Simulation summary

Task: estimate the PET-MAD-S 1.6+D3(BJ) (machine-learned potential) result for InBNP (P3m1) (-0.8% biaxial strain in the (0001) plane).
Answer: strain energy Es 1.613 meV/atom and direction-averaged in-plane stress σip (positive for tension) -2.465 GPa

Q: What does r2SCAN give for ScInN2 (R-3m) ((0001) biaxial strain, ε = -1%)?
A: The average volume per atom is 12 Å3/atom.

Task: estimate the PBEsol result for Ga2AlP3 (P3m1).
Answer: Hill shear modulus 50.38 GPa, Young's modulus (Voigt–Reuss–Hill average) 126.3 GPa, elastic modulus C11 161.8 GPa, elastic modulus C12 52.11 GPa and elastic modulus C13 42.33 GPa

Q: What does rSCAN give for TaWCN (R3m)?
A: The near-Fermi-level density of states (DOS, window half-width ≈ 0.2 eV) is 0.297 states/eV per atom and the Fermi-surface average of vF is 7.061 10⁵ m/s.